alpha-quartz SiO2 (P3221), B on Si's site next to S on O's site, charge 0, spin 1/2, about C1 symmetry, nucleus: Si with 3 O at 1.61 Å and 1 S at 2.09 Å, 2.09 Å from the atom with the most spin by HSE06 -> site spin magnetisation (Voronoi-cell integration) 0.009 electrons, local s-channel spin population (PAW-sphere projection) -0.003 electrons, N_p↑ − N_p↓ in the atom's PAW sphere -0.006 electrons, d-projected spin magnetization within the atom's PAW sphere 0.002 electrons
diamond (C), vacancy–Ge defect pair (V_C–Ge_C), charge +1, spin 1/2, about C2h symmetry, nucleus: Ge with 6 C at 2.02 to 2.04 Å, part of the defect, 2.02 Å from the atom with the most spin by DD-PBE0 on HSE06 geometries (remark: the isotropic part lacks core polarization) -> isotropic ⁷³Ge hyperfine constant 52.2 MHz, b(⁷³Ge) (hyperfine tensor with A∥ = a + 2b) -0.91 MHz
triclinic Ge4Se3S (P-1), Nb at the Ge position, an ordered alloy, on the 2i site with 1 S + 2 Se neighbours at a mean 2.53 Å by r²SCAN+rVV10 -> nearest-neighbour distance d_NN of Nb (neighbour: S), charge -1 2.54 angstrom, niobium displacement from the lattice site in the -1 charge state 0.78 angstrom, nearest-neighbour distance d_NN of Nb (neighbour: S), charge -2 2.53 angstrom, niobium displacement from the lattice site in the -2 charge state 0.82 angstrom
amorphous InGaZnO4 with 6.9 OH/nm², band of the antisymmetric deformation of CH3 bonded to C (mixed with the scissor of CH2 bonded to C and N; 4 modes per cell) at the reacting site before the step O-H* + O-SiH2(NEt2)* → (O)2SiH2* + HNEt2 (earlier: SiH2(NEt2)2 binds at O-H and loses NEt2 as HNEt2), 1.2 nm² cell by rev-vdW-DF2 (remark: not checked against measurements; one small patch, and a learned potential made the glass) -> IR intensity per cell with the field normal to the surface 4.3 km/mol
single Y atom on free-standing ML 1T-PtSe2 with a top-bottom Se vacancy pair at the shortest possible separation, at the transition state for passing through by r²SCAN+rVV10 -> distance from the sheet's mid-plane 0.23 angstrom, Bader charge of Y 1.81 e, Y magnetic moment (Hirshfeld) 0.02 μB, net spin moment 1 μB, shortest yttrium–platinum distance 2.62 angstrom, shortest yttrium–selenium distance 2.67 angstrom
SiH2Cl2 at the H-terminated 4H-SiC(000-1) surface, one H atom per topmost C, coverage 1.02 per nm², intact by RPBE-D3//r²SCAN+rVV10 (remark: not checked against measurements) -> E_ad (negative values indicate attraction to the surface) -0.34 eV
Mo(110) + 0.5 ML O (3-fold hollow, 2×1), one impact of a neutral 35 eV Ar atom, incident along the normal, aimed at a point 0.1 Å from the middle of the widest gap between the top atoms, on a line that passes 1.57 Å from Mo 0.1 Å below the top and 1.60 Å from Mo 0.1 Å below the top, slab at 0 K, depths below the host's highest atom, negative above it by r²SCAN molecular dynamics (remark: one trajectory, not a mean) -> instantaneous projectile kinetic energy (t = 1 fs) 35.03 eV, instantaneous projectile kinetic energy (t = 6 fs) 34.96 eV, instantaneous projectile kinetic energy (t = 11 fs) 34.56 eV, instantaneous projectile kinetic energy (t = 16 fs) 33.06 eV, instantaneous projectile kinetic energy (t = 21.1 fs) 28.45 eV, instantaneous projectile kinetic energy (t = 27.8 fs) 15.78 eV
Ti(CH3)Cl2 + SiH3Cl abstraction channel of the gas-phase Ti(CH3)Cl3 + SiH3 reaction by transition-state theory with Eckart tunneling on PBE0-D3(BJ)//ωB97X-D3(BJ) (remark: not checked against measurements; overstated, as the saddle lies below the reactants) -> log₁₀ of the second-order rate constant (cm³ molecule⁻¹ s⁻¹) in the infinite-pressure limit at 100 °C -12.2, log₁₀ of the second-order rate constant (cm³ molecule⁻¹ s⁻¹) in the infinite-pressure limit at 200 °C -12.6, log₁₀ of the second-order rate constant (cm³ molecule⁻¹ s⁻¹) in the infinite-pressure limit at 300 °C -12.7, log₁₀ of the second-order rate constant (cm³ molecule⁻¹ s⁻¹) in the infinite-pressure limit at 400 °C -12.8
C-type Y2O3, Zr–Si defect pair (Zr_Y–Si_Y), charge +1, spin 1/2, on the Y site with 6 O at a mean 2.28 Å and the Y site with 6 O at a mean 2.28 Å, about C1 symmetry, nucleus: Si with 4 O at 1.66 to 1.69 Å, part of the defect, 3.84 Å from the atom with the most spin by HSE06 (remark: this charge is never the stable one) -> site spin magnetisation (Voronoi-cell integration) 0.005 electrons, local s-channel spin population (PAW-sphere projection) 0.002 electrons, N_p↑ − N_p↓ in the atom's PAW sphere 0.002 electrons
iPrOH adsorbed on hydroxylated bixbyite In2O3(111), with 3.4 bridging OH per nm², coverage 0.56 per nm², intact by rev-vdW-DF2//r²SCAN+rVV10 (remark: not checked against measurements) -> E_ad (negative values indicate attraction to the surface) -1.10 eV
SnF4(001), reaction Sn* + 4 F* + 3 Htfac(g) → Sn vacancy + SnF(tfac)3(g) + 3 HF(g) (tfac = trifluoroacetylacetonate) at a top Sn atom (originally bonded to 6 F), 1.65 nm² cell by HSE06-D3(BJ)//r²SCAN+rVV10 (remark: r2SCAN+rVV10 missed its lab check on which materials etch) -> overall ΔE per removed atom 3.78 eV
amorphous Ga-Zn oxide (Ga:Zn = 1:2), O atom (bonded to 1 Ga and 2 Zn; to 1 Ga and 3 Zn without the defect; 2.80 Å from the defect) at interstitial H (charge +1; as a hydroxyl; nearest metals Zn at 2.4 Å, Zn at 2.5 Å, Ga at 2.6 Å, Zn at 2.7 Å and Ga at 3.4 Å) by HSE06 on r²SCAN geometries (remark: such values missed their lab check; a learned potential made the glass; includes a lasting rearrangement of the glass) -> C_Q(¹⁷O) -3.68 MHz